formula, space group, functional, remark, energy of formation [eV per atom]
CaMnTe2O8, "C2/m, no. 12", DFT-PBEsol, -, -1.41
ordered Bi2Se0.5Te2.5, "C2/m, no. 12", PET-OMat-S (machine-learned potential), -, -0.18
RbK4CuO2S, "P4/mmm, no. 123", DFT (LDA), -, -1.21
Cs2MgPbS4, "I-42m, no. 121", r2SCAN+SOC, -, -1.08
GeSSe, Pmn21, rev-vdW-DF2, doubtful: it includes the strain energy of another functional's geometry, -0.23
Sr6PtAg, "Amm2, no. 38", DFT (LDA), -, -0.36
HgPbSn2S3Se, Pm, PET-OMAD-S (machine-learned potential), -, -0.37
ordered TaMo0.5W1.5, "Cmmm, no. 65", DFT-HSE06, -, -0.06
In4P2BiSb, "P-4m2, no. 115", r2SCAN+rVV10, doubtful: it includes the strain energy of another functional's geometry, -0.16
Th4N4Cl3F, "Cm, no. 8", DFT-PBEsol, -, -2.34
MgZrPdAl, "F-43m, no. 216", DFT-HSE06, doubtful: it includes the strain energy of another functional's geometry, -0.57
Mg2GaSbN4, Pmn21, DFT (LDA), doubtful: it includes the strain energy of another functional's geometry, -0.61
SiF3, "Fm-3m, no. 225", DFT-r2SCAN, -, -2.71
LaCo2PtAl2, Cccm, PET-OMat-S (machine-learned potential), -, -0.63
Zn4Cu, "I4/mmm, no. 139", MACE-MPA-0 (machine-learned potential), -, -0.03
Ca2BiBr, R-3m, MS0, -, -1.34
InB4Sb5, "Imm2, no. 44", DFT-HSE06, -, 0.36
Ba2CaTe3, "P-3m1, no. 164", DFT (LDA), -, -1.74
ZrNbSn2Sb2, "P4mm, no. 99", DFT-PBEsol, -, -0.38
BaSrInGaAl2, Imm2, DFT-PBEsol, -, -0.38
PdPtNi2Te8, "C2/m, no. 12", PET-OMat-S (machine-learned potential), doubtful: it includes the strain energy of another functional's geometry, -0.30
TiCr3, "Immm, no. 71", OFR2, -, 0.06
BiIn2ScTe6, "Cm, no. 8", rev-vdW-DF2, doubtful: it includes the strain energy of another functional's geometry, -0.44
YPdAs, "Pnma, no. 62", DFT (LDA), doubtful: it includes the strain energy of another functional's geometry, -1.25